Simulation summary

B impurity in the Σ5 (001) twist GB of bcc Mo, lowest-energy site, one solute atom per 0.99 nm² by r2SCAN → minimum B-Mo distance from the solute 2.19 Å, Bader charge of solute B -1.08 e, site volume of the B solute from Voronoi tessellation 10.6 Å^3